Computed values

[DFT (r2SCAN)] Nb3N2 [R-3c]: principal EFG component Vzz at the Nb site = 4.91 ×10²¹ V/m², quadrupole asymmetry parameter for niobium = 0.54, magnitude of the Nb quadrupole coupling constant = 38.0 MHz, Nb NQR frequency ν_NQR (highest line) = 6.18 MHz, principal EFG component Vzz at the N site = -0.14 ×10²¹ V/m², quadrupole asymmetry parameter for nitrogen = 0.00